Calculated properties

Formula, Symmetry, Functional, Remark, Result
Al2S3, "C2/m, monoclinic", PET-MAD-S 1.6 (machine-learned potential), -, volume 18 Å^3/atom
CsGeO6I, "P312, trigonal", DFT-PBEsol, without LO-TO splitting, top zone-centre optical mode 682 cm^-1